Simulation summary

| Crystal | Space group | Case | Method | Remark | Result | experiment |
|---|---|---|---|---|---|---|
| InGa$_{4}$AsSb$_{4}$ (11-20) | R3m, No. 160 | 4.3 Å thick | r2SCAN | - | computed band gap 1.35 eV | - |
| WMo3ReS10 | Cm, #8 | isolated sheet, 2 monolayers | HSE06+D3(BJ) | - | work function 4.24 eV | - |
| InScO3 | R3m | (11-20) surface, 5.1 Å film | LDA | doubtful: it includes the strain energy of another functional's geometry | surface energy 1.55 J/m² | - |
| Rb$_{2}$SrCaAs$_{2}$ | P-4m2, No. 115 | neutral rubidium-on-strontium antisite ($\mathrm{Rb_{Sr}}$), 24-atom simulation cell, with respect to the elemental phases | PBEsol | - | formation energy 2.65 eV | - |
| TiCu$_{3}$Ag$_{5}$ | Imm2, No. 44 | - | PET-OMat-S (machine-learned potential) | - | formation energy 0.12 eV per atom | - |
| Cu$_{4}$Al$_{3}$ | R3m, No. 160 | zinc at the aluminum position ($\mathrm{Zn_{Al}}$) (site 3 of 3), x_Zn = 4.76% | LDA | - | density of states within about 0.4 eV of the Fermi level 0.291 states/eV per atom | - |
| NbCo$_{5}$ | F-43m, No. 216 | - | HSE06 | - | density of states within about 0.4 eV of the Fermi level 0.568 states/eV per atom; spin polarisation near the Fermi level -43.94 %; largest spin moment on one atom 1.933 μB | - |
| Sn$_{2}$S$_{3}$Se | P-1, No. 2 | two-dimensional structure, 1-layer | r2SCAN+rVV10 | - | computed band gap 1.62 eV | - |
| KAsF6 | C2/m | (001) surface, 16.8 Å film | HSE06 | - | electron affinity 2.96 eV | - |
| Pd2GeSi | P21 | - | PBEsol | - | density of states within about 0.2 eV of the Fermi level 0.296 states/eV per atom | - |
| YAg$_{5}$ | F-43m, No. 216 | indium at the silver position ($\mathrm{In_{Ag}}$) (6-fold site), site fraction 1/20 | r2SCAN | - | substitution energy -0.39 eV | - |
| HfIn$_{2}$ | P4/mmm, No. 123 | mercury at the indium position ($\mathrm{Hg_{In}}$), site fraction 1/16 | LDA | - | density of states within about 0.4 eV of the Fermi level 0.719 states/eV per atom | - |
| AuSb | Pnma | - | SevenNet-l3i5 (machine-learned potential) | - | volume 23.3 Å³ per atom | - |
| SrCa$_{2}$Zn$_{3}$ (110) | P4/mmm, No. 123 | 10.4 Å thick | optB88-vdW | doubtful: it includes the strain energy of another functional's geometry | surface energy 0.74 J/m² | - |
| Sc$_{6}$As$_{2}$P$_{3}$S | P-1, No. 2 | titanium at the scandium position ($\mathrm{Ti_{Sc}}$) (next to 1 As, 3 P and 2 S), site fraction 1/18 | PBEsol | - | substitution energy 1.31 eV | - |
| La6In2N | Fm-3m | - | SCAN+rVV10 | - | density of states within about 0.4 eV of the Fermi level 0.906 states/eV per atom | - |
| Ag$_{2}$SnS$_{2}$Te (100) | Cmc2$_{1}$, No. 36 | 6.1 Å thick | HSE06 | - | ionization potential 6.14 eV | - |
| TiIr$_{2}$Co$_{3}$Al$_{2}$ | P-4m2, No. 115 | neutral cobalt vacancy defect ($\mathrm{Vac_{Co}}$) (8-fold site), 32-atom simulation cell, with respect to the elemental phases | MACE-MPA-0 (machine-learned potential) | - | formation energy 1.21 eV | - |
| ZrCoGe | P4/nmm, No. 129 | - | PBEsol | - | volume 15.3 Å³ per atom | - |
| NbAu (100) | Cmme, No. 67 | 7.2 Å thick | rVV10 | - | computed band gap 0.00 eV | - |
| SrLa$_{2}$Sn$_{2}$ (100) | P4/mbm, No. 127 | 9.0 Å thick | LDA | - | work function 2.87 eV | - |
| CuTiGe | Pnma, No. 62 | - | PET-MAD-S 1.6 (machine-learned potential) | - | volume 14.4 Å³ per atom | - |
| Hf$_{3}$Sn$_{5}$B$_{4}$N$_{4}$ | Cm, No. 8 | - | AM05 | - | computed band gap 0.00 eV | - |
| CuSn$_{2}$ (100) | Pnma, No. 62 | 8.0 Å thick | SG4 | - | density of states within about 0.2 eV of the Fermi level 0.477 states/eV per atom | - |
| AlGe$_{9}$Si$_{2}$ | P1, No. 1 | intermediate pair | HSE06 | - | computed widest gap near the Fermi level 0.441 eV; computed gap between filled and empty levels 0.000 eV | - |
| tavorite LiNiSO$_{4}$F | - | lead at the lithium position ($\mathrm{Pb_{Li}}$), site fraction 1/4 | PBEsol+U | doubtful: the moment doesn't fit the electron count, so bands are partly filled on this k-mesh | net spin moment of the cell 0.570 μB; largest spin moment on one atom 1.730 μB | - |
| MgZr$_{2}$In$_{5}$ | Pbam, No. 55 | lead at the indium position ($\mathrm{Pb_{In}}$) (site 2 of 3), site fraction 1/20 | HSE06 | - | density of states within about 0.4 eV of the Fermi level 0.380 states/eV per atom | - |
| NiCuS$_{4}$ | C2/c, No. 15 | - | PET-OMat-S (machine-learned potential) | doubtful: it includes the strain energy of another functional's geometry | formation energy -0.12 eV per atom | - |
| Ca$_{2}$RuSi$_{2}$ | C2/m, No. 12 | - | r2SCAN | - | density of states within about 0.2 eV of the Fermi level 0.483 states/eV per atom | - |
| NbAlC | P4/nmm, No. 129 | neutral aluminum vacancy defect ($\mathrm{Vac_{Al}}$), 48-atom simulation cell, with respect to the elemental phases | PBEsol | - | formation energy 0.83 eV | - |
| PbAl$_{2}$ZrO$_{6}$ (11-20) | P-3m1, No. 164 | 3.4 Å thick | HSE06 | - | surface energy 0.30 J/m² | - |
| β-BeO | - | antimony at the beryllium position ($\mathrm{Sb_{Be}}$), site fraction 1/32 | HSE06 | - | computed widest gap near the Fermi level 2.160 eV; computed gap between filled and empty levels 1.995 eV; net spin moment of the cell 1 μB; largest spin moment on one atom 0.155 μB | undoped BeO (P63mc): band gap 10.6 eV |